{"formula": "4H-silicon carbide", "sg": "P63mc", "case": "F_i–Be_Si, 4H polytype, charge 0, spin 1/2, on the hexagonal site of Si, about Cs symmetry, nucleus: Si with 4 C at 1.85 to 1.91 Å, 1.85 Å from the atom with the most spin, mean of 2 alike", "xc": "DD-PBE0 on HSE06 geometries", "remark": "the isotropic part lacks core polarization", "Fermi-contact hyperfine coupling a for silicon-29 [MHz]": 27.2, "anisotropic HF interaction constant b for ²⁹Si (defined by A∥ = a + 2b) [MHz]": 0.42}